Simulation summary

Calculations on an I_Te center (site 2 of 3) in diarsenic tritelluride [#12] (on 1 of 18 sublattice sites) with PBE+D3(BJ) yield a lattice constant a of 14.12 Å, a cell parameter along the b axis of 3.992 Å, a cell parameter along the c axis of 9.852 Å, a ⟨d⟩ from the doped site to its 5 NNs of 3.159 Å and a change in cell volume per atom of 0.610 %. Calculations on Sn substituting for Ga in GaAl [R-3m] (25% Sn) with PBE yield a lattice constant a of 3.014 Å and a ⟨d⟩ from the doped site to its 12 NNs of 2.998 Å. With PBE+D3(BJ), we obtain for VZrS4 [#187] (at a (0001) biaxial strain of +1%) a lattice constant a of 3.390 Å and a cell parameter along the c axis of 11.65 Å. Calculations on an In_Zn center in ordered Mg0.75Zn0.25O [#156] (on 1 of 4 sublattice sites) with r2SCAN yield a lattice constant a of 3.265 Å, a cell parameter along the c axis of 10.54 Å, a ⟨d⟩ from the doped site to its 4 NNs of 2.118 Å and a change in cell volume per atom of 2.848 %. Calculations on lead zirconate titanate 50/50 [#6] with PBEsol yield a lattice constant a of 4.012 Å, a cell parameter along the b axis of 7.941 Å and a cell parameter along the c axis of 4.264 Å. With PBEsol, we obtain for Ti4CN3 [#12] a lattice constant a of 9.919 Å, a cell parameter along the b axis of 2.987 Å, a cell parameter along the c axis of 5.174 Å, a ρ_calc of 5.400 g/cc, an average nearest-neighbour interatomic distance of 2.105 Å and a β angle of the conventional unit cell of 100.0 °. With rev-vdW-DF2, we obtain for ordered CrSe0.5Te0.5 [#99] a lattice constant a of 3.552 Å, a cell parameter along the c axis of 6.402 Å, a ρ_calc of 6.384 g/cc, an average nearest-neighbour interatomic distance of 2.473 Å and a mean layer spacing of 6.402 Å. Calculations on Bi2Mg2Sr [#164] with PBEsol yield a lattice constant a of 4.792 Å and a cell parameter along the c axis of 7.887 Å. Calculations on a Nb_Mo center in MoWS2Se2 [#187] (on 1 of 4 sublattice sites) with PBE+D3(BJ) yield a lattice constant a of 3.238 Å, a cell parameter along the c axis of 12.26 Å, a ⟨d⟩ from the doped site to its 6 NNs of 2.446 Å and a change in cell volume per atom of 0.481 %. Calculations on a Co_Ni center (6-fold site) in Ni4FeLa [#187] (12.5% Co doping) with PBEsol yield a lattice constant a of 4.949 Å, a cell parameter along the c axis of 3.925 Å, a ⟨d⟩ from the doped site to its 6 NNs of 2.424 Å and a change in cell volume per atom of -0.073 %. Calculations on a Ge_In center (site 1 of 5) in In5BN4P2 [#156] (on 1 of 15 sublattice sites) with PBEsol yield a lattice constant a of 3.526 Å, a cell parameter along the c axis of 17.87 Å, a ⟨d⟩ from the doped site to its 3 NNs of 1.925 Å and a change in cell volume per atom of -1.086 %. With PBE+D3(BJ), we obtain for a Cl_Se center in MoSeTe [#187] (on 1 of 8 sublattice sites) a lattice constant a of 3.382 Å, a cell parameter along the c axis of 13.12 Å, a ⟨d⟩ from the doped site to its 3 NNs of 2.500 Å and a change in cell volume per atom of -0.254 %. Calculations on NbTiCN [#12] with r2SCAN yield a lattice constant a of 10.29 Å, a cell parameter along the b axis of 3.084 Å, a cell parameter along the c axis of 5.344 Å, a ρ_calc of 6.630 g/cc, an average nearest-neighbour interatomic distance of 2.162 Å and a β angle of the conventional unit cell of 100.0 °. With r2SCAN, we obtain for a Hf_Sb center in a sheet of BiSbSe2Te (on 1 of 7 sublattice sites) a lattice constant a of 4.214 Å, a height difference Δz between the highest and lowest atoms of 6.993 Å, a ⟨d⟩ from the doped site to its 6 NNs of 2.807 Å and a per-atom area change ΔA/A_0 of 1.319 %. With PBEsol, we obtain for a H_O center (next to 3 In and 1 Zn) in In4ZnCdO8 [#119] (on 1 of 16 sublattice sites) a lattice constant a of 6.430 Å, a cell parameter along the c axis of 9.116 Å, a ⟨d⟩ from the doped site to its 4 NNs of 2.375 Å and a change in cell volume per atom of 1.677 %. With r2SCAN, we obtain for a Zn_Al center (site 1 of 2) in AlGaInAs3 [#6] (on 1 of 4 sublattice sites) a lattice constant a of 7.116 Å, a cell parameter along the b axis of 4.091 Å, a cell parameter along the c axis of 10.10 Å, a ⟨d⟩ from the doped site to its 4 NNs of 2.466 Å and a change in cell volume per atom of -0.318 %.